First-principles data

N2 on acac-precovered Ru(0001) (2.5 acac/nm²) (1.59 nm² cell, acac: acetylacetonate) was studied in rev-vdW-DF2, where its nearest-neighbour N_ads–Ru_surf distance equals 1.94 angstrom and its N-N bond length of the adsorbed species equals 1.13 angstrom.